| Formula | Symmetry | Theory | Result |
|---|---|---|---|
| cubic barium palladium niobium oxide (Ba2PdNbO6) | Fm-3m, cubic | r²SCAN | formation energy -2.5 eV per atom |
| Cs2TiH4F10 | P21/c | r2SCAN + spin-orbit coupling | valence-band spin-splitting energy 0.00 meV; spin-splitting coefficient αVB 0.00 eV Å; SOC-induced conduction-band spin splitting 0.00 meV; CB spin-splitting coefficient α 0.00 eV Å |
| orthorhombic La-Rh-Sn compound LaRh2Sn | Pmmn, orthorhombic | r²SCAN | avg. Bader charge (La) 1.55 e; avg. Bader charge (Rh) -0.86 e; avg. Bader charge (Sn) 0.17 e |
| monoclinic Y4GeSb2Te | P2/m, monoclinic | r2SCAN+rVV10 | bare Drude plasma energy 2.02 eV; minimum Drude plasma frequency over polarization directions 1.90 eV; lowest plasmon energy 15.25 eV; solar-weighted absorptance of an optically thick sample 61 %; visible light transmittance of a 10 nm film 37 %; spectral width of the hyperbolic regime 0.00 eV |